r2SCAN meta-GGA gives Y$_{6}$AgGe$_{2}$S$_{14}$ (#1) a nearest-neighbour bond length d(Ge–S) of 2.19 angstrom, a nearest-neighbour bond length d(Ag–S) of 2.56 angstrom and a nearest-neighbour bond length d(Y–S) of 2.70 angstrom.